Computed values

compound, space group, case, method, theoretical band-gap energy [eV], expt.
CrVO4-type InPO4, Cmcm, no spin, HSE06 hybrid DFT, 4.5, InPO4 (Cmcm): band gap 3.8 eV